Computed values

4H-SiC (space group P63mc), W on C's site, 4H polytype, hexagonal (h) C site, neutral, W relaxed off the site, like an interstitial beside a vacancy, 1e20 defects/cm³, averaged over directions / HSE06 (partly with r2SCAN force constants) + T-matrix and Boltzmann transport (remark: the same calculation in r2SCAN missed its lab check; from a small supercell, whose images affect the defect strongly) / lattice thermal conductivity κ_L at 200 K: 146 W/mK / lattice thermal conductivity κ_L at 400 K: 85.6 W/mK / lattice thermal conductivity κ_L at 600 K: 65.4 W/mK